ScWReO8 [P3m1], (11-20) surface by band alignment (HSE06, as a correction to r2SCAN+rVV10) → barrier height min(Φ_e, Φ_h) from GaAs at the HSE06 level -0.45 eV, ΔE_c relative to GaAs (HSE06, most stable surface) -0.45 eV, HSE06 valence band offset (hole barrier) from GaAs at the most stable surface 3.58 eV